First-principles data

According to r2SCAN+rVV10, C12H30N2O7 (space group R3) has a formation energy of -0.36 eV per atom. According to r²SCAN, AlPdZr (space group P-62c, #190) has a formation energy of -0.80 eV per atom. According to r2SCAN+rVV10, C12H10N6 (space group P-1) has a formation energy of 0.08 eV per atom. According to r²SCAN, Au4Mg5Rh (space group P4/mmm, #123) has a formation energy of -0.60 eV per atom. According to r²SCAN, Ca4MgIn (space group C2/m) has a formation energy of -0.24 eV per atom. According to r2SCAN+U, FeNaO4Ti (space group Pmc21, #26) has a formation energy of -2.47 eV per atom. At the r2SCAN+U level, ScVSbO6 (space group C2/c) shows a formation energy of -2.53 eV per atom. At the r²SCAN level, C2GeNb3 (space group P63/mmc, #194) shows a formation energy of -0.59 eV per atom. According to r²SCAN, F6HgPbRb2 (space group Fm-3m, #225) has a formation energy of -2.40 eV per atom. At the r²SCAN level, La3NpP2N8 (space group P-3m1) shows a formation energy of -1.39 eV per atom. According to r2SCAN+rVV10, AuBi4Ni (space group C2/c, #15) has a formation energy of 0.10 eV per atom. According to r²SCAN, Pd9PtZn2 (space group P4/mmm, #123) has a formation energy of -0.23 eV per atom. According to r²SCAN, AgHfIn (space group Pmmn, #59) has a formation energy of -0.13 eV per atom. According to r²SCAN, NRuZr6 (space group P-1, #2) has a formation energy of -0.64 eV per atom. According to r2SCAN+rVV10, C16H18Au2Cl2S2 (space group P21/c, #14) has a formation energy of -0.08 eV per atom. At the r²SCAN level, MgSnYb (space group P-62m, #189) shows a formation energy of -0.63 eV per atom. According to r²SCAN, As4Ca2Pd3Ti (space group P-4m2, #115) has a formation energy of -0.88 eV per atom. At the r²SCAN level, Remeika phase La3Rh4Sn13 shows a formation energy of -0.62 eV per atom. According to r²SCAN, CoGe2LaPd (space group I-4m2, #119) has a formation energy of -0.71 eV per atom. At the r²SCAN level, Ti2NiIr2AuAl2 (space group P-4m2) shows a formation energy of -0.75 eV per atom. According to r2SCAN+rVV10, Rb3Tb2DyTe6 (space group C2/m) has a formation energy of -1.66 eV per atom. According to r²SCAN, NbPdRu (space group Cmcm, #63) has a formation energy of -0.30 eV per atom. At the r²SCAN level, CClNaO2 (space group C2/m, #12) shows a formation energy of -1.62 eV per atom. At the r2SCAN+U level, La3O10U2 (space group P1, #1) shows a formation energy of -3.71 eV per atom. According to r²SCAN, HoCoSi2 (space group Cmcm) has a formation energy of -0.76 eV per atom. According to r²SCAN, AgCaScSn (space group F-43m, #216) has a formation energy of -0.49 eV per atom. According to r²SCAN, Ag2AlCa2 (space group C2/m, #12) has a formation energy of -0.30 eV per atom. At the r2SCAN+U level, Cu2F8LiLu (space group I422, #97) shows a formation energy of -2.92 eV per atom. At the r2SCAN+rVV10 level, CsErHgS3 (space group Cmcm, #63) shows a formation energy of -1.53 eV per atom. Experimentally, WO3 (P21/c) has a formation enthalpy of -201.45 kcal/mol (298 K, yellow form). According to r²SCAN, tungstic oxide (WO3) (space group R-3c, #167) has a formation energy of -2.27 eV per atom. According to r2SCAN+rVV10, RuHCl6 (space group C2/m) has a formation energy of -0.65 eV per atom. At the r²SCAN level, AgAl3Ca2 (space group P63/mmc, #194) shows a formation energy of -0.37 eV per atom.